DFT results

We ran DFT-PBEsol on a (010) slab of Nb₃Ru₄Ta (space group #65) (5.9-Å-thick slab) (remark: doubtful) and found that its N(E) within ~0.2 eV of E_F is 1.116 states/eV per atom. When Ge₂Se₂SnTe (space group #156) is calculated with DFT-PBE, the unit-cell edge length a is 4.147 Å and the c-axis lattice parameter is 10.71 Å. We ran r2SCAN+D3(BJ) on a neutral Mg-on-Au antisite defect (MgAu) in Ag₃AuMg₄ (space group #229) (relative to the pure elements, supercell of 64 atoms) and found that its formation energy E_f is 1.18 eV. When S substituting for Se in CdHg2SeTe2 (space group P3m1) (1 in 4) is calculated with DFT-PBEsol, the unit-cell edge length a is 4.504 Å, the c-axis lattice parameter is 11.03 Å, the average bond length at the dopant site (4 nearest neighbors) is 2.613 Å and the relative change in volume per atom is -0.956 %. We ran MACE-MPA-0+D3(BJ) (machine-learned potential) on a neutral Te vacancy (VTe) (site 2 of 2) in Cd₂SeTe (space group #160) (relative to the pure elements, supercell of 32 atoms) and found that its formation energy E_f is 2.30 eV. We ran DFT-PBEsol on Al6As2PSb3 (space group Cm) and found that its unit-cell edge length a is 7.205 Å, its cell parameter along the b axis is 12.48 Å, its c-axis lattice parameter is 7.230 Å, its mass density is 3.834 g cm⁻³, its average nearest-neighbor distance is 2.480 Å and its β (conventional cell) is 109.4 °. When a (100) slab of AsBIn₂P₂ (space group #119) (7.6-Å-thick slab) is calculated with DFT-PBEsol, the N(E) within ~0.2 eV of E_F is 0.196 states/eV per atom. When the (100) surface of La2BiO2 (space group I4/mmm) (8.2 Å film) is calculated with RPBE+D3, the work function φ is 2.72 eV. We ran DFT-r2SCAN on a (10-10) slab of CNZr₂ (space group #166) (5.6-Å-thick slab) and found that its N(E) within ~0.2 eV of E_F is 0.548 states/eV per atom. When a neutral P vacancy (VP) (next to 1 Al and 3 Ga) in AlGa₃P₄ (space group #38) (relative to the pure elements, supercell of 32 atoms) is calculated with PET-OMat-S (machine-learned potential), the formation energy E_f is 3.27 eV. When ReRu3 (space group P63/mmc) is calculated with DFT-PBEsol, the unit-cell edge length a is 5.414 Å and the c-axis lattice parameter is 4.282 Å. When a nanosheet of Hf₂S₂Se₄Zr (space group #8) (number of layers: 2) is calculated with DFT (LDA), the ionisation energy is 5.78 eV. When a (11-20) slab of Al₂GaSb₃ (space group #156) (6.5-Å-thick slab) is calculated with DFT-r2SCAN, the E_vac − E_CBM is 4.77 eV. We ran DFT (LDA) on a (110) slab of rock salt MgSe (space group #225) (11.7-Å-thick slab) (remark: doubtful: it includes the strain energy of another functional's geometry) and found that its E_surf is 0.88 J/m2. We ran DFT-PBEsol on a film, in (001) orientation, of FeNi (film thickness ~8 Å, {311}-oriented with respect to the parent cubic axes, Ru in place of the outermost Fe) and found that its work function φ is 4.88 eV. We ran PET-OMAD-S (machine-learned potential) on a (10-10) slab of OZn (8.4-Å-thick slab) and found that its E_surf is 0.98 J/m2.